Simulation summary

Task: estimate the DFT-PBE result for Nb₂ReRu in Fm3̄m.
Answer: crystallographic density Dx 12.13 g cm⁻³, ΔE vs. competing phases 1 meV atom⁻¹, cohesive energy (E_coh) 7.38 eV per atom and D(EF) 0.77 per eV per atom

Task: estimate the DFT-PBE result for Ir₃Sc₃Si₄ in Im3̄m.
Answer: crystallographic density Dx 7.88 g cm⁻³, ΔE vs. competing phases 443 meV atom⁻¹, cohesive energy (E_coh) 5.86 eV per atom and D(EF) 0.48 per eV per atom

Task: estimate the r²SCAN+D3 result for rock-salt EuS in Fm-3m.
Answer: crystallographic density Dx 6.15 g cm⁻³, ΔE vs. competing phases -534 meV atom⁻¹ and D(EF) 0.36 per eV per atom
Experimentally, EuS (Fm-3m) has a density of 5.7 g/cm³ (cubic).

Q: What does r²SCAN+D4 give for Hf₂S₆Ti in P3̄1m?
A: The crystallographic density Dx is 5.08 g cm⁻³ and the ΔE vs. competing phases is 14 meV atom⁻¹.

Q: What does DFT-r2SCAN give for FeHfRu₂ in Fm3̄m?
A: The crystallographic density Dx is 12.04 g cm⁻³, the cohesive energy (E_coh) is 6.25 eV per atom and the D(EF) is 0.663 per eV per atom.

Task: estimate the DFT-r2SCAN result for CaCo2Sb2 in I4/mmm.
Answer: crystallographic density Dx 6.66 g cm⁻³, ΔE vs. competing phases 173 meV atom⁻¹, cohesive energy (E_coh) 3.63 eV per atom and D(EF) 0.45 per eV per atom

Q: What does DFT-r2SCAN give for Br₁₃La₆Na₅O₆ in Cmm2?
A: The crystallographic density Dx is 4.64 g cm⁻³, the ΔE vs. competing phases is 48 meV atom⁻¹ and the cohesive energy (E_coh) is 4.64 eV per atom.

Task: estimate the DFT-r2SCAN result for V2Si2O7 in C2/m.
Answer: crystallographic density Dx 3.83 g cm⁻³ and cohesive energy (E_coh) 6.28 eV per atom

Q: What does DFT-PBEsol give for Mn3B10 in C2/m?
A: The crystallographic density Dx is 4.83 g cm⁻³ and the D(EF) is 0.25 per eV per atom.

Task: estimate the DFT-r2SCAN result for NbOsV₆ in Pm3̄.
Answer: crystallographic density Dx 8.69 g cm⁻³, cohesive energy (E_coh) 5.41 eV per atom and D(EF) 0.96 per eV per atom

Q: What does DFT-r2SCAN give for Mn₂Se₄Sn in Cmmm?
A: The crystallographic density Dx is 5.59 g cm⁻³, the ΔE vs. competing phases is 20 meV atom⁻¹ and the cohesive energy (E_coh) is 3.53 eV per atom.

Q: What does r²SCAN+rVV10 give for CuFe₂KSe₄ in P2?
A: The crystallographic density Dx is 4.27 g cm⁻³, the ΔE vs. competing phases is 17 meV atom⁻¹ and the cohesive energy (E_coh) is 3.83 eV per atom.